Simulation summary

W6PtRh (P4/mmm), +1% uniaxial strain along [001] by PET-OMat-S (machine-learned potential) => volume 16 Å³ per atom